aqueous conversion of [La(OH)3(H2O)4] (roughly pentagonal bipyramidal, singlet) to [La(OH)3(H2O)2] (trigonal bipyramidal, singlet), balanced by liquid water; r2SCAN-D4/SMD//B3LYP-D4 with no outer waters (remark: not checked against measurements); standard ΔG at 25 °C -12.0 kJ mol⁻¹